pristine monoclinic HfO2(-111), reacted SiH3Cl (split into SiH3 (on O) and Cl (on Hf)), adsorbed at a surface density of 0.76 × 10¹⁴ per cm²
functional: r2SCAN on r2SCAN+rVV10 geometries
remark: other products may be lower
adsorbate-induced vacuum level shift relative to the adsorbate-free surface: 0.07 eV

bare monoclinic ZrO2(-111), adsorbed product of the step TiCl3* → TiCl2* + Cl* (earlier: TiCl4 dissociates at its bond to Cl), coverage 0.75 per nm²
functional: r2SCAN on r2SCAN+rVV10 geometries
remark: the product may have lower forms
adsorbate-induced vacuum level shift relative to the adsorbate-free surface: 0.75 eV